DFT results

## Ti₁₃S₁₄ (Pm)
r2SCAN results
remark: the magnetic order is undecided
largest atomic moment: 0.25 μB
magnetisation: 0.00 T
size of the spin polarisation at Fermi level: 0.00 %
lead of parallel spins over the best other order: -4 meV per magnetic atom